| Crystal | Case | Method | Remark | Result |
|---|---|---|---|---|
| bare Mo(110) slab | MoCl5 adsorbed on a full inhibitor layer of butyltrihydroxysilane (bound by Si(nBu)(OH)3 → SiC4H11O3* + ½ H2; 5.2 per nm²), less one molecule per cell,, A = 1.54 nm² per cell | r2SCAN+rVV10 | the adsorbed precursor is ionized, so this holds only at about one per cell; the reference layer relaxed to a lower form | shortest distance from the molecule's Cl to an inhibitor's H 2.67 Å; net Bader charge of the adsorbed molecule -0.85 e |
| bare W(110) slab | MoCl5 adsorbed on a full inhibitor layer of phenylphosphonic acid (bound by PhPO3H2 → PC6H6O3* + ½ H2; 2.0 per nm²), A = 1.48 nm² per cell | r2SCAN+rVV10 | the adsorbed precursor is ionized, so this holds only at about one per cell | shortest distance from the molecule's Cl to an inhibitor's H 2.06 Å; height of the precursor's Mo above the undisturbed layer's top heavy atom 1.6 Å; net Bader charge of the adsorbed molecule -0.79 e |
| pristine TiN(100) | MoCl5 adsorbed on a full inhibitor layer of isopropanol (bound by iPrOH → C3H7O* + ½ H2; 5.0 per nm²), A = 1.78 nm² per cell | r2SCAN+rVV10 | the adsorbed precursor is ionized, so this holds only at about one per cell | shortest distance from the molecule's Cl to an inhibitor's H 2.66 Å; height of the precursor's Mo above the undisturbed layer's top heavy atom 2.6 Å; net Bader charge of the adsorbed molecule -0.88 e |
| OH-terminated amorphous HfO2 (6.7 OH nm⁻²) | HfCl4 adsorbed on a full inhibitor layer of butyltrihydroxysilane (bound by Si(nBu)(OH)3 + OH* → SiC4H11O3* + H2O; 4.2 per nm²), less one molecule per cell,, A = 1.19 nm² per cell | r2SCAN+rVV10 | one patch of a glass that a learned potential made; the reference layer relaxed to a lower form | shortest distance from the molecule's Cl to an inhibitor's H 2.05 Å; shortest distance from the molecule's Hf to an inhibitor's O 2.30 Å; height of the precursor's Hf above the undisturbed layer's top heavy atom -1.5 Å; net Bader charge of the adsorbed molecule -0.04 e |